DFT results

We ran r2SCAN+rVV10 on Ag2PdAuCl6 (P1) and found that its formation energy per atom is -0.6 eV per atom.